[r2SCAN+rVV10] C26H26F2O2Ti (space group C2, no. 5): electron effective mass for density of states calculations = 16 m₀, N_c at 300 K = 1.7e+21 per cm³, spacing of the two lowest CBs = 0.82 eV, m_h* = 8.0 m₀, hole density-of-states effective mass = 5.6 m₀, effective DOS N_v (T = 300 K) = 3.3e+20 per cm³
[DFT-r2SCAN] Na2HgS2 (space group Pbca, no. 61): electron effective mass for density of states calculations = 0.80 m₀, N_c at 300 K = 1.8e+19 per cm³, spacing of the two lowest CBs = 0.00 eV, m_h* = 2.9 m₀, hole density-of-states effective mass = 5.4 m₀, effective DOS N_v (T = 300 K) = 3.2e+20 per cm³
[DFT-r2SCAN] RbAg2F7 (space group C2/c, no. 15): electron effective mass for density of states calculations = 11 m₀, N_c at 300 K = 9e+20 per cm³, spacing of the two lowest CBs = 0.01 eV, m_h* = 6.9 m₀, hole density-of-states effective mass = 7.6 m₀, effective DOS N_v (T = 300 K) = 5.3e+20 per cm³
[r2SCAN+rVV10] C18H12ClN5 (space group P-1, no. 2): electron effective mass for density of states calculations = 3.5 m₀, N_c at 300 K = 1.7e+20 per cm³, spacing of the two lowest CBs = 0.10 eV, m_h* = 12 m₀, hole density-of-states effective mass = 9.0 m₀, effective DOS N_v (T = 300 K) = 6.7e+20 per cm³
[r2SCAN+U] huntite-type ErFe3(BO3)4 (space group R32, no. 155): electron effective mass for density of states calculations = 20 m₀, N_c at 300 K = 2.3e+21 per cm³, energy offset of the next same-spin conduction band = 0.00 eV, m_h* = 3.7 m₀, hole density-of-states effective mass = 3.9 m₀, effective DOS N_v (T = 300 K) = 1.9e+20 per cm³
[r2SCAN+rVV10] AgCuHgI4 (space group P222, no. 16): electron effective mass for density of states calculations = 0.37 m₀, N_c at 300 K = 5.7e+18 per cm³, spacing of the two lowest CBs = 2.01 eV, m_h* = 1.4 m₀, hole density-of-states effective mass = 3.1 m₀, effective DOS N_v (T = 300 K) = 1.4e+20 per cm³
[r2SCAN+rVV10] ordered Mg0.75Cd0.25Po (space group P-43m, no. 215): electron effective mass for density of states calculations = 0.092 m₀, N_c at 300 K = 7e+17 per cm³, spacing of the two lowest CBs = 1.44 eV, m_h* = 0.76 m₀, hole density-of-states effective mass = 2.6 m₀, effective DOS N_v (T = 300 K) = 1.1e+20 per cm³
[r2SCAN+rVV10] RuMo2Te4 (space group P1): electron effective mass for density of states calculations = 2.9 m₀, N_c at 300 K = 1.2e+20 per cm³, spacing of the two lowest CBs = 0.20 eV, m_h* = 0.90 m₀, hole density-of-states effective mass = 1.4 m₀, effective DOS N_v (T = 300 K) = 4.4e+19 per cm³
[DFT-r2SCAN] CuZn11Mo12O48 (space group P1, no. 1): electron effective mass for density of states calculations = 11 m₀, N_c at 300 K = 8.7e+20 per cm³, energy offset of the next same-spin conduction band = 1.72 eV, opposite-spin CB edge relative to the overall CB minimum = 1.72 eV, hole density-of-states effective mass = 10 m₀, effective DOS N_v (T = 300 K) = 8e+20 per cm³
[DFT-r2SCAN] CaH4P2O8 (space group P-1, no. 2): electron effective mass for density of states calculations = 0.52 m₀, N_c at 300 K = 9.3e+18 per cm³, spacing of the two lowest CBs = 1.60 eV, m_h* = 7.7 m₀, hole density-of-states effective mass = 11 m₀, effective DOS N_v (T = 300 K) = 8.8e+20 per cm³
[DFT-r2SCAN] SrNbVO6 (space group P3, no. 143): electron effective mass for density of states calculations = 22 m₀, N_c at 300 K = 2.7e+21 per cm³, spacing of the two lowest CBs = 0.02 eV, m_h* = 4.3 m₀, hole density-of-states effective mass = 13 m₀, effective DOS N_v (T = 300 K) = 1.2e+21 per cm³
[r2SCAN+rVV10] C10H7NS (space group P-1, no. 2): electron effective mass for density of states calculations = 5.5 m₀, N_c at 300 K = 3.2e+20 per cm³, spacing of the two lowest CBs = 0.03 eV, m_h* = 6.5 m₀, hole density-of-states effective mass = 7.2 m₀, effective DOS N_v (T = 300 K) = 4.8e+20 per cm³